## Cu3SrO4 [Cmmm], T = 600 K
DFT-r2SCAN results
median free path (heat carriers): 5.5 nm
median speed (heat carriers): 3.1 km/s
median lifetime (heat carriers): 2.1 ps

## In5As3S3 [Pmm2], T = 300 K
r2SCAN+rVV10 results
median free path (heat carriers): 71 nm
median speed (heat carriers): 1.7 km/s
median lifetime (heat carriers): 40 ps

## Cu2CaO4 [I41/a], T = 600 K
DFT-r2SCAN results
median free path (heat carriers): 25 nm
median speed (heat carriers): 3.6 km/s
median lifetime (heat carriers): 6.4 ps

## V2SrO5 [Pmmn], T = 600 K
r2SCAN+U results
median free path (heat carriers): 10 nm
median speed (heat carriers): 2.9 km/s
median lifetime (heat carriers): 3.6 ps